r²SCAN+rVV10 predicts that BiIn2O3F3 in P2/c has an E_form of -2.21 eV atom⁻¹.